Calculated properties

Compound & Functional & Remark & Defect formation energy at the boundary minus that of the same defect in bulk NiAl [eV] \\
\hline
diffusion of the pair of substitutional Cl and a vacancy on Al sites along the Σ5 (310)[001] symmetric tilt grain boundary in CsCl-type NiAl & RPBE & not checked against measurements & -2.06 \\